Simulation summary

Calculations on SiGe (F-43m) with Mg on 3.12% of the Si sites (7.3×10²⁰ cm⁻³) (ordered alloy, periodic array of neutral dopants, at the undoped r2SCAN lattice, site symmetry -43m) with DFT (r2SCAN) (remark: not checked against measurements) yield a mean nearest-neighbor distance of Mg of 2.537 Å, a displacement of Mg from the lattice site of 0.00 Å and a mean nearest-neighbor distance of the replaced atom in the undoped host of 2.402 Å.